* FePd₂Cu (P4/mmm), +1.5% strain along [001], no Poisson relaxation: EAM (force field) (remark: without LO-TO splitting) maximum zone-center phonon frequency (no LO-TO splitting) 236 cm⁻¹
* TiSi₃C₄ (Pmm2): GFN1-xTB (tight binding) (remark: without LO-TO splitting) maximum zone-center phonon frequency (no LO-TO splitting) 760 cm⁻¹
* Cd3ZnSTe3 (P3m1): BEEF-vdW (remark: without LO-TO splitting) maximum zone-center phonon frequency (no LO-TO splitting) 251 cm⁻¹
* HgBiOSe (C2), on the lattice of HgBiOS: r²SCAN (remark: without LO-TO splitting) maximum zone-center phonon frequency (no LO-TO splitting) 465 cm⁻¹